Simulation summary

r2SCAN predicts that the (100) surface of In3TeS3 (I-43m) has an adsorption energy of the undissociated H2O molecule with the r²SCAN meta-GGA of -0.49 eV.
r2SCAN gives the (110) surface of CoBe (Pm-3m) an adsorption energy of the undissociated H2O molecule with the r²SCAN meta-GGA of -0.65 eV.
r2SCAN predicts that the (010) surface of SmIrIn2 (Cmcm) has an adsorption energy of the undissociated H2O molecule with the r²SCAN meta-GGA of -0.82 eV.
r2SCAN predicts that the (11-20) surface of Zr3Cu4Ge2 (P-62m) has an adsorption energy of the undissociated H2O molecule with the r²SCAN meta-GGA of -1.19 eV.
r2SCAN gives the (131) surface of ZrGa2-type TiAl2 an adsorption energy of the undissociated H2O molecule with the r²SCAN meta-GGA of -0.71 eV.
r2SCAN predicts that the (110) surface of Cu7Ag (Fm-3m) has an adsorption energy of the undissociated H2O molecule with the r²SCAN meta-GGA of -0.41 eV.
r2SCAN gives the (131) surface of TiGeSi (Cmcm) an adsorption energy of the undissociated H2O molecule with the r²SCAN meta-GGA of -0.87 eV.
r2SCAN gives the (001) surface of Ti3W2Re3 (Immm) an adsorption energy of the undissociated H2O molecule with the r²SCAN meta-GGA of -0.65 eV.
r2SCAN predicts that the (0001) surface of Ta4Nb3Co6 (R-3m) has an adsorption energy of the undissociated H2O molecule with the r²SCAN meta-GGA of -0.92 eV.
r2SCAN predicts that the (-121) surface of ScTi9N9 (P-1) has an adsorption energy of the undissociated H2O molecule with the r²SCAN meta-GGA of -0.69 eV.
r2SCAN gives the (110) surface of NiRh3Zn4 (P4/mmm) an adsorption energy of the undissociated H2O molecule with the r²SCAN meta-GGA of -0.41 eV.
r2SCAN predicts that the (111) surface of ZrZn2Ga (P4/mmm) has an adsorption energy of the undissociated H2O molecule with the r²SCAN meta-GGA of -0.73 eV.
r2SCAN predicts that the (0001) surface of Mn3Ge2 (R-3m) has an adsorption energy of the undissociated H2O molecule with the r²SCAN meta-GGA of -0.44 eV.
r2SCAN gives the (112) surface of NdNiIn4 (Cmcm) an adsorption energy of the undissociated H2O molecule with the r²SCAN meta-GGA of -0.80 eV.
r2SCAN predicts that the (101) surface of Ag2Se (P212121) has an adsorption energy of the undissociated H2O molecule with the r²SCAN meta-GGA of -0.50 eV.
r2SCAN gives the (0001) surface of Ta2AlC MAX phase an adsorption energy of the undissociated H2O molecule with the r²SCAN meta-GGA of -0.86 eV.